Computed values

gaseous Ni(C2H4) (name: (ethylene)nickel) was studied in r2SCAN-D4//ωB97X-D3(BJ) (remark: not checked against measurements), where its ionisation energy (vertical) equals 7.04 eV, its first adiabatic ionization energy equals 7.04 eV and its VEA equals 0.39 eV.
Within LAK + Boltzmann transport with a constant mean free path, BaPd₂As₂ (P4/mmm) (r2SCAN structure) (remark: the same calculation in r2SCAN missed its lab check) is found to have a 1/(e·abs(mean R_H)) at 295 K of 4.65 ×10²² cm⁻³ and a Hall mobility at 295 K divided by the mean free path in nm of 0.592 cm²/(V s).
the gas-phase reaction Ag(tfac) → Ag + tfac (tfac: trifluoroacetylacetonato) was studied in a collision-limit estimate on PBE0-D3(BJ) (remark: not checked against measurements), where its maximum possible log10 k∞ at 200 °C, k∞ in s⁻¹ equals -9.6, its maximum possible log10 k∞ at 300 °C, k∞ in s⁻¹ equals -5.0 and its maximum possible log10 k∞ at 400 °C, k∞ in s⁻¹ equals -1.8.
the gas-phase dissociative electron attachment e⁻ + Hf(NEtMe)2 → Hf(NEtMe) + NEtMe⁻ was studied in PBE0-D3(BJ)//ωB97X-D3(BJ) (remark: not checked against measurements), where its thermochemical threshold at 0 K equals 3.19 eV.
The reaction N-H* + HfCl4 → N-HfCl3* + HCl at a full inhibitor layer of benzoic acid (bound by PhCOOH + NH2* → C7H5O2* + NH3; 4.3 per nm²) on amorphous Si3N4 with 4.3 NH2 and 4.3 NH per nm² (1.16 nm² cell, gas at 10 Pa) was studied in transition-state theory on r2SCAN+rVV10 (remark: not checked against measurements; from a constrained structure, not a true saddle; its edge-sharing tetrahedra may be unusually reactive; one patch of a glass that a learned potential made; the slab has a lower form; with estimated vibrations), where its log₁₀ of the Arrhenius prefactor for the surface reaction starting from the adsorbed state, in s⁻¹, at 250 °C equals 10.8 and its log10 of the first-order rate constant for reaction of the adsorbed species, in s⁻¹, at 250 °C equals -18.1.
Within harmonic transition-state theory on optB88-vdW//rev-vdW-DF2, the reaction SiOC(CH3)(CHC(CH3)(O))* → acac* + Si* on Co/Si-terminated CoSi(100) (acac: acetylacetonate) (remark: the same calculation in rev-vdW-DF2 missed its lab check on barriers) is found to have a lg(k_fwd/s⁻¹) at 200 °C of 4.5, a lg(k_fwd/s⁻¹) at 300 °C of 6.0, a lg(k_fwd/s⁻¹) at 400 °C of 7.1 and a log10 of the backward rate constant in site⁻¹ s⁻¹ at 300 °C and unit coverages of 6.6.
Within optB88-vdW//rev-vdW-DF2, the elementary step CFC(O)O* + * → CC(O)O* + F* on Rh(211) (remark: the same calculation in rev-vdW-DF2 missed its lab check) is found to have an activation barrier relative to the adsorbed reactant of 0.56 eV.
Within r2SCAN, the H-H pair (Hᵢ–Hᵢ) in tetragonal tin(II) oxide (charge +2) (remark: such values missed their lab check, which had only other elements) is found to have a Sn 3d E_B(defective) − E_B(pristine) in the initial-state picture for an atom 2.0 Å from the defect centre of 0.41 eV, a Sn 3d E_B(defective) − E_B(pristine) in the initial-state picture for an atom 2.1 Å from the defect centre of 0.41 eV, a Sn 3d E_B(defective) − E_B(pristine) in the initial-state picture for an atom 2.8 Å from the defect centre of 0.35 eV, a Sn 3d E_B(defective) − E_B(pristine) in the initial-state picture for an atom 3.0 Å from the defect centre of 0.60 eV, a Sn 3d E_B(defective) − E_B(pristine) in the initial-state picture for an atom 4.0 Å from the defect centre of 0.24 eV and a Sn 3d E_B(defective) − E_B(pristine) in the initial-state picture for an atom 4.4 Å from the defect centre of 0.23 eV.
oxygen vacancy with 2 incorporated hydrogen atoms near the interface of amorphous Al₂O₃ on amorphous InGaZnO₄ (0.7 Å into the amorphous InGaZnO4 from interface 2) was studied in HISS (remark: one site in one model; a lower structure may be missing; not checked against measurements), where its total binding energy with respect to 2 isolated H atoms (positive = stable), with the charge state held at +2 equals 5.84 eV and its total binding energy with respect to 2 isolated H atoms (positive = stable), Fermi level at the a-InGaZnO₄ conduction band edge equals 5.84 eV.
Within r2SCAN+rVV10, a shorted capacitor of polar (Pca21) HfO2 (001) between W-ended WN(0001) electrodes (8 cation planes thick, NiAs-type WN strained to fit the film, abrupt single-domain model, polarization counted from cubic fluorite) (remark: not checked against measurements; the electrode is strained by up to 6.7%) is found to have a through-thickness electric field in the film (positive along P, negative against it) of 2.3 MV/cm.
Within HSE06, Cr on Si's site in 4H-SiC (P63mc) (4H polytype, charge +1, spin 1/2, on the hexagonal site of Si, about C1 symmetry, nucleus: Cr with 4 C at 1.89 to 1.90 Å, part of the defect and with the most spin) (remark: transition-metal guests' couplings missed their lab check; the orbital term is left out, and may be large) is found to have a ⁵³Cr A-tensor principal component of smallest magnitude of 10.6 MHz, an intermediate-magnitude principal value of the ⁵³Cr hyperfine tensor of -22.2 MHz, a largest-magnitude principal value of the ⁵³Cr hyperfine tensor of 59.4 MHz and a core contribution to the hyperfine constant A_iso(⁵³Cr) of 69.2 MHz.
the gas-phase reaction W(CO)5(OH2) → W(CO)5 + H2O was studied in ωB97M-V//PBE0-D3(BJ) (remark: this method missed its lab check), where its bond dissociation enthalpy (BDE) at 298 K equals 85.9 kJ/mol, its ΔG_rxn at 298 K and 1 bar equals 50 kJ/mol, its ΔG_rxn at 500 K and 1 bar equals 23 kJ/mol and its ΔG_rxn at 700 K and 1 bar equals -2 kJ/mol.
As substituting for Al (As_Al) in zinc-blende aluminium antimonide (neutral) was studied in HSE06 (remark: from a small supercell, whose images affect the defect strongly), where its smallest eigenvalue of the on-site force-constant matrix of As equals 7.3 eV/Å², its on-site force constant of As along the intermediate principal axis equals 7.5 eV/Å² and its on-site force constant of As along the stiffest direction equals 7.6 eV/Å².
The etch step (*Si)3SiH + HCl(g) → (*Si)3SiCl + H2(g) (HCl replacing H) on Si(111) covered by 1 ML H (one per top Si atom) (1.15 nm² cell) was studied in HSE06-D3(BJ)//r2SCAN+rVV10 (remark: r2SCAN+rVV10 missed its lab check on barriers), where its activation barrier relative to the adsorbed state equals 1.39 eV, its E_TS − E_separated reactants equals 1.23 eV, its energy barrier of the back reaction from the adsorbed products equals 2.13 eV and its maximum energy climb along the path through desorption, from any state to a later one equals 1.39 eV.
Within HSE06, the As–vacancy pair (V_C–As_C) in diamond (carbon) (in the lowest form on its migration path) (remark: depends on the cell's size; a rival form or path lies close; the same calculation in r2SCAN missed its lab check) is found to have a relaxation volume (charge state -1, electron reservoir at the VBM) of 4.9 Å^3 and a relaxation volume in charge state -1 with the Fermi level at the conduction band minimum of 4.1 Å^3.
Within one-shot HSE06 on r2SCAN+rVV10 orbitals and geometries, a slab model of the orthorhombic Pca21 Hf₀.₅Zr₀.₅O₂ (011) surface (free-standing, 8 cation layers) (polar axis c, Hf and Zr in alternate planes, with 3 NH3 taken up on each face per 37 Å² cell) (remark: not checked against measurements) is found to have an E_rel of the parent crystal (reference: bulk monoclinic P21/c) of 66.1 meV per cation.
the reaction AlHCl* → AlCl* + H* on Ir(111) was studied in r2SCAN+rVV10//rev-vdW-DF2 (remark: the same calculation in rev-vdW-DF2 missed its lab check; a bond is so stretched that an adsorbate may be little more than its pieces), where its activation barrier relative to the adsorbed reactant equals 0.19 eV.
the gas-phase reaction SiCl(CH3)3 + Si(OH)3(Si(OH)3) → Si(CH3)3(Si(OH)3) + SiCl(OH)3 (second reactant: a molecular model of an oxygen vacancy, which is an Si-Si bond; surface modeled: silica) was studied in transition-state theory with Eckart tunneling on ωB97M-V//ωB97X-D3(BJ) (remark: not checked against measurements; another of the model's groups binds in the highest saddle, which may lie too low), where its log10 of the high-pressure-limit rate constant (cm³ molecule⁻¹ s⁻¹) at 100 °C equals -46.5, its log10 of the high-pressure-limit rate constant (cm³ molecule⁻¹ s⁻¹) at 200 °C equals -40.3, its log10 of the high-pressure-limit rate constant (cm³ molecule⁻¹ s⁻¹) at 300 °C equals -36.2 and its log10 of the high-pressure-limit rate constant (cm³ molecule⁻¹ s⁻¹) at 400 °C equals -33.4.
Within r2SCAN, Cl interstitial migration in Ru₂Al₃ (I4/mmm) (remark: not checked against measurements; reaching this path from the most stable site may cost more) is found to have an activation energy for migration in the (001) plane neglecting zero-point energy of 1.76 eV and a ZPE-corrected diffusion barrier in the (001) plane of 1.75 eV.
The initial uptake of (cyclopentadienyl)trimethoxohafnium with no inhibitor on bare Cu(111) versus amorphous TiO2 with 4.1 OH per nm² (precursor at 10 Pa) was studied in transition-state theory on optB88-vdW//r2SCAN+rVV10 (no better than guessing on published processes) (remark: r2SCAN+rVV10 missed its lab check on sticking probabilities; first steps on ideal surfaces, not a film's selectivity; one patch of a glass that a learned potential made; the limits are for a further step that takes 1 s or no time; this approach missed its lab check on selectivity; uptake on TiO2 may be too high), where its lower bound on log10(r_uptake on Cu(111) / r_uptake on TiO₂) at 150 °C equals -6.0, its lower bound on log10(r_uptake on Cu(111) / r_uptake on TiO₂) at 250 °C equals -8.6, its lower bound on log10(r_uptake on Cu(111) / r_uptake on TiO₂) at 350 °C equals -10.5, its orders of magnitude by which uptake on Cu(111) is faster than on TiO₂ at 150 °C, upper limit equals -4.4, its orders of magnitude by which uptake on Cu(111) is faster than on TiO₂ at 250 °C, upper limit equals -5.1 and its orders of magnitude by which uptake on Cu(111) is faster than on TiO₂ at 350 °C, upper limit equals -5.5.
Ge-doped o-ZrO₂ (Pca2₁) at 12.5% of the cation sites, with the dopants layered in successive adjacent cation planes perpendicular to a (stress-free, Zr28Ge4O64 cell, uniform polarization reversal with oxygen crossing the cation planes, through Pbcm) was studied in HSE06 on r2SCAN+rVV10 geometries, where its calculated bandgap (at the transition state) equals 4.64 eV.
The etch step (*O)2SiF(OH) + HF(g) + NH3(g) → (*O)2SiF2 + H2O(g) + NH3(g) (HF replacing OH, with NH3 as the proton's relay) on α-quartz SiO₂(0001) with a geminal silanol density of 9.7 nm⁻² (1.44 nm² cell) was studied in RPBE//r2SCAN+rVV10 (remark: r2SCAN+rVV10 missed its lab check on barriers; a higher saddle may lie on the way; a lower adsorbed state, with the proton already passed, may exist; a proton is already shared or passed in the adsorbed state; the saddle covers only a later part of the step; the saddle may be that of another motion), where its activation barrier relative to the adsorbed reactants equals 0.55 eV and its overall activation barrier including desorption (largest uphill energy difference from any state to a later one) equals 0.80 eV.
surface-bound HCN on silicon-terminated C54-TiSi₂(111) was studied in r2SCAN+rVV10//rev-vdW-DF2 (remark: the same calculation in rev-vdW-DF2 missed its lab check on binding energies), where its harmonic ΔG_ads at 200 °C, 10 Pa equals -0.39 eV, its harmonic ΔG_ads at 300 °C, 10 Pa equals -0.12 eV and its harmonic ΔG_ads at 400 °C, 10 Pa equals 0.14 eV.
Within r2SCAN-D4//rev-vdW-DF2, solid Ir(C15H23Si2)(cod) (C15H23Si2 has SMILES C[Si](C)(C)c1cc([Si](C)(C)C)[c-]2ccccc12) (molecular crystal, space group P21/c, 4 formula units per primitive cell, hypothetical packing copied from the Co analogue) (remark: the same calculation in rev-vdW-DF2 missed its lab check on differences between like compounds) is found to have an E_sub (no ZPE or thermal corrections) of 123.5 kJ/mol, a sublimation enthalpy at 298 K from the static energy with a −2RT correction of 118.5 kJ/mol and a ΔE_disp (D4 part of the static sublimation energy) of 94.4 kJ/mol.